Simulation summary

Compound	Symmetry	System	Functional	Remark	Result
TaCl5 adsorbed on bare NiSi(010), in the setting Pnma, whose b is the shortest axis	-	coverage 0.89 per nm², intact	r2SCAN+rVV10	not checked against measurements; the thin slab distorts; the surface is metastable, as it has a lower form; at best metastable, as a reacted form is lower in r2SCAN+rVV10	E_ads (negative for stable adsorption) -2.35 eV
the gas-phase addition MoO2(acac)2 + NH3 → MoO(acac)2(NH2)(OH)	-	acac: acetylacetonate	ωB97X-D3(BJ)	-	ΔS‡ (298 K, 1 bar, singlet path, vs. separated reactants) -161.9 J/(mol K); zero-point vibrational energy contribution to the enthalpy of activation from separated reactants along the singlet path -0.8 kJ mol⁻¹
intermediate of the gas-phase ligand exchange MoH2Cp2 + Al(CH3)3 → MoH2(CH3)Cp + Al(CH3)2Cp	-	spin multiplicity 1, containing both the breaking and the forming bonds	r2SCAN-D4//ωB97X-D3(BJ)	not checked against measurements	ΔH_298 with respect to the isolated reactants 150.2 kJ mol⁻¹
SiH4 on clean β-Mo2N(001)	-	coverage 0.69 per nm², reacted: split into SiH (on Mo) and 3 × H (on Mo), 3 Si-H bonds opened	r2SCAN+rVV10	this method missed its lab check; the surface is metastable, as it has a lower form; other products may be lower	adsorption energy with surface reaction, referenced to the gas-phase molecule (exothermic negative) -3.10 eV
gas-phase dissociative ionization e⁻ + Ru(CO)2(CNMe) → Ru(CO)(CNMe)⁺ + CO + 2 e⁻	-	CNMe: methyl isocyanide	ωB97M-V//ωB97X-D3(BJ)	not checked against measurements; unsure, as CCSD(T) disagrees	thermochemical threshold E_th(0 K) 7.87 eV
amorphous phase of In-Ga-Zn-O with 2:1:1 cation stoichiometry	-	Zn atom (bonded to 5 O; to 4 O without the defect; 3.57 Å from the defect) at an O vacancy (charge 0; the missing O was bonded to 2 In and 2 Zn; nearest metals Zn at 1.6 Å, In at 1.9 Å, In at 2.2 Å, Zn at 2.4 Å and In at 3.5 Å)	HSE06 on r2SCAN geometries	such values missed their lab check; a learned potential made the glass	C_Q(⁶⁷Zn) 14.0 MHz
RuSi deposition on (110)-oriented, Ru/Si-terminated CsCl-type RuSi by thermal ALD with RuCl4 dosed before SiH3Cl	-	doses: 10 Pa for 2 s then 100 Pa for 10 s, with 5 s purges	a mean-field microkinetic model on optB88-vdW//rev-vdW-DF2 (worse than guessing on published processes)	this model missed its lab check; growth from the precursor alone may be false; some by-products' volatility is assumed; unlimited, CVD-like growth from an endless supply of gas, off the film's composition; the amount may depend on the film's assumed reach	net per-cycle Ru growth at 400 °C 38 atoms/nm²; net per-cycle Si growth at 400 °C 58 atoms/nm²
diffusion of subsurface C toward the Nb(110) surface	-	1.6 C/nm², most stable site at 2.15–4.3 Å depth → most stable site at depth ≤ 2.15 Å	r2SCAN+rVV10 + harmonic transition-state theory on rescaled rev-vdW-DF2 geometries and vibrations	-	common logarithm of the first-order rate constant (s⁻¹) at 200 °C -5.9; common logarithm of the first-order rate constant (s⁻¹) at 300 °C -2.6; common logarithm of the first-order rate constant (s⁻¹) at 400 °C -0.2
charge-compensated La/Y co-doped polar orthorhombic Hf0.5Zr0.5O2 (Pca2_1) with La on 3.12% and Y on 3.12% of cation sites and vacancies on 1.56% of O sites	-	zero pressure, one Hf15Zr15LaYO63 SQS	r2SCAN+rVV10	-	cell volume normalised by the number of cation sites 33.94 Å^3; average polar distortion amplitude per anion, measured from the fluorite positions 0.278 Å
α-cristobalite SiO2(101) with 4.9 single Si-OH groups per nm²	-	reaction O-H* + RuCpEt(CO)2 → O-Ru(C5H5)(CO)2* + C2H6 (first ligand exchange), lateral cell area of 1.63 nm²	HSE06-D3(BJ)//r2SCAN+rVV10	r2SCAN+rVV10 missed its lab check on barriers	energy barrier measured from the adsorbed state 1.36 eV; ΔE‡ measured from the infinitely separated reactants 0.59 eV; reverse barrier from the adsorbed products 1.53 eV; energetic span δE, max(E_j − E_i) with state j after state i, desorption included 1.36 eV
SiC (polytype 3C, space group F-43m, dopant Ge, Si-site dopant occupancy 3.7%, concentration 1.8×10²¹ cm⁻³)	-	periodically repeated neutral dopants, lattice constants fixed at the undoped r2SCAN values, no SOC	r2SCAN meta-GGA	not checked against measurements	electron–dopant coupling strength (RMS matrix element × cell volume, Δk = 0.96 Å⁻¹, 0.89 eV from the CB edge) 5 eV Å³
Cl-substituted a-HfO2, 1.7 of the initial 6.7 OH per nm² exchanged for Cl	-	A = 1.20 nm² per surface cell	r2SCAN+rVV10	a rebuilt layer, which a real surface needn't reach; one patch of a glass that a learned potential made	broken back-bond count per simulation cell 1
amorphous Al2O3 with 7.2 OH/nm²	-	reaction O-[C4H12NSi]* + MoO2Cl2 → O-MoOCl2(O[C4H12NSi])* at a full inhibitor layer of bis(dimethylamino)dimethylsilane (bound by SiMe2(NMe2)2 + H* → SiC4H12N* + C2H7N; 1.8 per nm²), 10 Pa gas pressure, 1.11 nm² cell	transition-state theory on rev-vdW-DF2//r2SCAN+rVV10	not checked against measurements; one patch of a glass that a learned potential made; the product can fall back, so it assumes a further step that takes 1 s; the slab has a lower form; with estimated vibrations	log10(net TOF / s⁻¹) at 250 °C, without competing reactions -7.8; log10(net TOF / s⁻¹) at 400 °C, without competing reactions -7.5; log10(net TOF / s⁻¹) at 550 °C, without competing reactions -8.6
ceric oxide	Fm-3m	fluorite structure, uniaxial tension along [110], all other stress components relaxed	r2SCAN meta-GGA	past the first instability in r2SCAN; on a coarse k-mesh that may miss the band edges	bandgap at the r2SCAN peak stress 2.09 eV
pristine NiAl (110) facet	-	I atom (bonded to Ni and Al of the surface) of reacted SiI4 (split into Si (on Al and Ni) and 4 × I (on Al and Ni)), adsorption density 1.08 nm⁻²	PBEsol ΔSCF on r2SCAN+rVV10 geometries	not checked against measurements; other products may be lower	I 3d5/2 binding energy shift relative to I bonded to Si in gas-phase SiI4 (work function of the adsorbate-free surface added) -2.36 eV
HfF4 bulk	C2/c	etch reaction HfF4(s) + 4 Hhfac(g) → Hf(hfac)4(g) + 4 HF(g)	r2SCAN+rVV10	-	overall reaction energy per removed atom 2.00 eV
the gas-phase dissociation Mo(NtBu)Me → Mo(NtBu) + CH3	-	-	PBE0-D3(BJ)//ωB97X-D3(BJ)	not checked against measurements; a ground state's spin is unsure	ΔE_diss(0 K) 3.09 eV
gas-phase fragmentation [Mo(CO)2(N2)]⁺ → [Mo(CO)(N2)]⁺ + CO	-	-	ωB97M-V//ωB97X-D3(BJ)	not checked against measurements; unsure, as CCSD(T) disagrees; a ground state's spin is unsure	energy of dissociation at 0 K 1.02 eV
vacancy-compensated Ca-doped Pca2₁ ZrO2, Ca on 3.12% of cation sites and vacancies on 1.56% of O sites	-	in-plane cell vectors of the polar phase's (111) plane scaled by +3% biaxial strain, own orientation of lowest energy, one special quasi-random Zr31CaO63 cell	DFT (PBEsol)	not checked against measurements	ΔE relative to the polar Pca2_1 film 0.0 meV per formula unit
NH3 on F-terminated TiN(111), with a full F layer occupying the next N layer's sites	-	molecularly adsorbed at 1.08 per nm²	r2SCAN+rVV10	not checked against measurements; an idealized termination	E_ads (negative for stable adsorption) -0.16 eV
wurtzite-type AlN with calcium substituted on 4.17% and germanium on 4.17% of the cation sites	-	zero pressure, one Al44Ca2Ge2N48 SQS	HSE06 hybrid DFT	not checked against measurements	a-axis lattice constant 3.132 Å; lattice parameter c 5.007 Å
Sc:ZrO2 in the antipolar Pbca phase, 6.25 cation% Sc, with compensating V_O on 1.56% of O sites	-	in-plane cell vectors of the polar phase's (111) plane scaled by -1% biaxial strain, own orientation of lowest energy, one special quasi-random Zr30Sc2O63 cell	DFT (PBEsol)	not checked against measurements	shortest lattice parameter of the pseudocubic cell 5.006 Å; b_pc (a_pc ≤ b_pc ≤ c_pc) 5.073 Å; pseudocubic long-axis length 5.218 Å
wurtzite-type GaN with calcium substituted on 25% and zirconium on 25% of the cation sites	-	zero pressure, one Ga24Ca12Zr12N48 SQS	r2SCAN meta-GGA	not checked against measurements	k_t^2 17.5 %
ZrF4 (β polymorph), (-111) surface	-	reaction Zr* + 4 F* + HI(g) → Zr vacancy + ZrF3I(g) + HF(g) at a top Zr atom (originally bonded to 6 F), A = 1.80 nm² per surface cell	rev-vdW-DF2//r2SCAN+rVV10	r2SCAN+rVV10 missed its lab check on which materials etch	overall reaction energy per removed atom 2.39 eV
clean GaN(10-10) surface with an adsorbed In_3 cluster	-	non-reacted adsorption configuration	r2SCAN+rVV10	this method missed its lab check	energy of the heaped or upright form less the flat-lying form 1.13 eV
single molybdenum atom substituted into the ruthenium lattice 4.6 Å beneath the (10-10) face	-	-	rev-vdW-DF2	-	Mo z-coordinate relative to the top atoms of the clean slab (positive towards vacuum) -4.58 Å; shift of Mo from its lattice site 0.01 Å; d_min(Mo–Ru) 2.66 Å; QTAIM charge of Mo 0.75 e; largest atomic displacement in the host lattice 0.03 Å
La/Nb co-substituted HfO2 (monoclinic, P21/c) with cation fractions of 3.12% and 3.12%, respectively	-	zero pressure, one Hf30LaNbO64 SQS	HSE06 hybrid DFT	-	one third of the trace of the static dielectric tensor at fixed strain 17.9; smallest principal component of the clamped static dielectric tensor 14.9; second-largest principal static permittivity at constant strain 18.5; highest principal component of the static clamped-strain permittivity 20.5
gaseous GaFI2	-	name: fluorodiiodogallium	ωB97X-D3(BJ)	-	zero-point vibrational energy (ZPVE) 0.098 eV
amorphous InGaZnO4	-	Zn atom (bonded to 4 O; 2.95 Å from the defect) at interstitial H (charge -1; as a hydroxyl; nearest metals Ga at 2.5 Å, In at 2.7 Å, In at 2.9 Å, In at 2.9 Å and Zn at 3.0 Å)	LAK on r2SCAN geometries	such values missed their lab check; a learned potential made the glass; it may ionize in a larger cell; metals trap two of the electrons, and in HSE06 such forms are almost never as stable as charge +1; includes a lasting rearrangement of the glass; the sign means little, as η is near 1	C_Q(⁶⁷Zn) -22.9 MHz
Mo/Si-terminated A15 Mo3Si(100) roughened by a half-monolayer strip of its own atoms between two straight steps	-	step spacing ≈ 14.7 Å, surface cell area 143 Å²	LAK + Boltzmann transport	the same calculation in r2SCAN missed its lab check on pure metals	diffuse scattering fraction 1 - p (0 for specular scattering) 0.515; dρ/d(1/t) per surface in the thick-film limit, averaged over transport directions 10.38 μΩ cm nm; surface-scattering resistivity × thickness per surface of a thick film, for transport along the steps in the [010] direction 4.04 μΩ cm nm; thick-film resistivity increase times thickness per surface for current along [001], perpendicular to the steps 16.76 μΩ cm nm
single Ru atom adsorbed on W(211)	-	-	transition-state theory on RPBE with PBEsol's prefactor	the same calculation in r2SCAN+rVV10 missed its lab check on barriers; the prefactor is assumed, and may be tenfold off	rate per path of the adatom exchange mechanism with a surface-layer atom at 25 °C 1.1e-18 s⁻¹; rate per path of the adatom exchange mechanism with a surface-layer atom at 100 °C 1.4e-12 s⁻¹; rate per path of the adatom exchange mechanism with a surface-layer atom at 250 °C 1.3e-05 s⁻¹; rate per path of the adatom exchange mechanism with a surface-layer atom at 400 °C 0.092 s⁻¹
vacancy-compensated Ba-doped Pca2₁ Hf0.25Zr0.75O2, Ba on 6.25% of cation sites and vacancies on 3.12% of O sites	-	zero pressure, one Zr23Hf7Ba2O62 SQS	r2SCAN+rVV10	-	one third of the trace of the static dielectric tensor at fixed strain 24.7; clamped static relative permittivity along a (long axis) 22.1; static dielectric constant along b at fixed strain 24.6; clamped static relative permittivity along the polar axis c 27.4